{"compound": "wurtzite AlN", "space_group": "No. 186", "system": "Hf_Al–Mg_Al complex, charge +1, spin 1/2, about Cs symmetry, nucleus: N with 3 Al at 1.91 Å and 1 Mg at 2.18 Å, with the most spin", "method": "PBEsol on HSE06 geometries", "isotropic part of the nitrogen-14 hyperfine tensor [MHz]": 8.85, "nitrogen-14 anisotropic hyperfine parameter (A∥ − a)/2 [MHz]": 18.2, "CQ(¹⁴N) [MHz]": 2.83, "∫(ρ↑ − ρ↓) dV over the atom's Voronoi cell [electrons]": 0.390}